Cd2Hg4ZnTe7 (space group No. 8), substitutional Sb on the Te site (site 4 of 7), 1 in every 21 substituted by HSE06 hybrid DFT => substitution energy 1.9 eV
Hf5AlPb2 (space group I4/mcm), (101) surface, 12.3 Å film by DFT (PBEsol) => D(E) averaged from about 0.2 eV below to about 0.2 eV above E_F 0.966 states/eV per atom
HfMo2Ga2(101) (space group No. 127), film thickness 10.6 Å by HSE06 hybrid DFT (remark: doubtful: it includes the strain energy of another functional's geometry) => γ_surf 2.5 J m⁻²
MgY2Se3 (space group I4/mmm), (001) surface, 8.6 Å film by DFT-LDA => D(E) averaged from about 0.2 eV below to about 0.2 eV above E_F 0.521 states/eV per atom
LiNbO2 (space group R3m), (11-20) surface, 5.8 Å film by HSE06 hybrid DFT => computed band gap E_g 0.7 eV
VS2N3Cl2 (space group P-1), neutral N vacancy (next to 2 S), 32-atom cell, from the pure elements by PET-OMat-S+D3(BJ) (machine-learned potential) => E_form -0.3 eV
In5AsSb4 (space group Cm), neutral Sb vacancy (site 1 of 4), 30-atom cell, from the pure elements by DFT (PBEsol) (remark: doubtful) => E_form 2.1 eV
RbAg3Br6 (space group No. 1), neutral Br-site vacancy (site 1 of 6), supercell size: 30 atoms by DFT-LDA (remark: doubtful: the moment doesn't fit the electron count, so bands are partly filled on this k-mesh) => total spin moment m_s of the cell 0.856 Bohr magnetons, maximum site-projected spin moment 0.192 Bohr magnetons
Au2Al (space group No. 36), neutral Au-site vacancy (9-fold site), supercell size: 36 atoms by optPBE-vdW => D(E) averaged from about 0.4 eV below to about 0.4 eV above E_F 0.293 states/eV per atom
HfW2TiSi4 (space group No. 6), substitutional Mo on the Ti site, 1 in every 4 substituted by HSE06 hybrid DFT => D(E) averaged from about 0.4 eV below to about 0.4 eV above E_F 0.256 states/eV per atom
HfRu2Si2(100) (space group No. 139), film thickness 8.1 Å by r2SCAN meta-GGA => average nearest-neighbour interatomic distance 2.449 Å, slab thickness d between the centres of the outermost atoms 6.239 Å, shortest nearest-neighbor distance 2.308 Å
CoPt4Ni4 (space group I4/mmm), (100) surface, 4.0 Å film by PBEsol+DMFT => long-time d-shell moment in the paramagnet (maximum over sites) 1.950 Bohr magnetons, largest instantaneous d-shell moment m_inst 2.099 Bohr magnetons
Nb2AlSb3 (space group No. 115), substitutional Bi on the Sb site (8-fold site), 1 in every 24 substituted by SevenNet-0 (machine-learned potential) => substitution energy 1.2 eV
Sc6PtS2 (space group No. 189) by SevenNet-0 (machine-learned potential) => shear modulus (VRH average) 31.87 GPa, E_VRH 86.86 GPa, C11 133.8 GPa, C12 81.90 GPa, C13 87.72 GPa, C33 178.2 GPa
Pd2Au5Zn (space group No. 55), substitutional Pt on the Au site (site 3 of 3), 1 in every 20 substituted by r2SCAN+rVV10 (remark: doubtful: it includes the strain energy of another functional's geometry) => substitution energy 0.2 eV
Mg8LaSb6 (space group No. 148) by DFT (PBEsol) (remark: without LO-TO splitting) => top zone-centre optical mode 255 cm⁻¹
Sr2Ag2In(100) (space group No. 15), film thickness 15.4 Å by r2SCAN+D4 (remark: doubtful: it includes the strain energy of another functional's geometry) => γ_surf 0.7 J m⁻²
VRu2Ni (space group P4/mmm) by HSE06 hybrid DFT => cell volume per atom 12 Å³/atom
Nb2FeB2 (space group No. 127) by DFT (PBEsol) => cell volume per atom 11 Å³/atom
Li2HOCl (space group P4mm), neutral Cl vacancy, 40-atom cell by B3PW91 => computed widest DOS gap near the Fermi level E_F 4.265 eV, computed gap between the highest occupied and lowest unoccupied levels 1.883 eV, total spin moment m_s of the cell 1 Bohr magnetons, maximum site-projected spin moment 0.013 Bohr magnetons
IrCo2Pt (space group P4/nmm) by MACE-MPA-0 (machine-learned potential) (remark: without LO-TO splitting) => top zone-centre optical mode 209 cm⁻¹
CsBrF6 (caesium hexafluorobromate) (space group No. 166), (11-20)-oriented surface, film thickness 5.8 Å by HSE06 hybrid DFT => electron affinity 3.7 eV
KNaNb2O6 (sodium potassium niobate) (space group No. 6), substitutional Li on the K site, 1 in every 4 substituted by DD-RSH-CAM => computed widest DOS gap near the Fermi level E_F 4.200 eV, computed gap between the highest occupied and lowest unoccupied levels 4.200 eV
wolframite-type NiMoO4 (space group P2/c), (001) surface, 9.7 Å film by BEEF-vdW (remark: not the ground state) => maximum site-projected spin moment 1.509 Bohr magnetons